DFT results

Task: estimate the PBE+D3+SOC result for half-Heusler MgAuSn in F-43m (+1.2% uniaxial strain along [110]).
Answer: density of states within about 0.2 eV of the Fermi energy 0.337 states/eV per atom and mean Fermi speed 9.360 10⁵ m/s

Q: What does PW91 give for ordered Hg$_{0.5}$Zn$_{0.5}$S in #156 (+1.6% uniaxial strain along [0001])?
A: The energy relative to the unstrained structure is 1.416 meV per atom and the σ (uniaxial, tension positive) is 1.244 GPa.

Q: What does PET-OMAD-S (machine-learned potential) give for ScGa$_2$N$_3$ in #156 (on the lattice of ScIn2N3) (remark: without LO-TO splitting)?
A: The highest optical phonon frequency at Γ is 533 cm^-1.

Q: What does LDA give for Ge7Si5 in P3m1?
A: The computed band gap is 0.16 eV.